Crystal  Space group  Case  Method  Energy relative to the P3m1 structure [meV/atom]
MgS  P63mc  started as P63mc  PBEsol  -2.08
wurtzite CdS  P63mc, hexagonal  started as wurtzite  PBEsol  -1.75